HfFeAl₅ (P4/mmm), Zn replacing Fe (ZnFe), on 1 of 4 sublattice sites by rev-vdW-DF2 (remark: doubtful: it includes the strain energy of another functional's geometry) => ΔE_sub 1.75 eV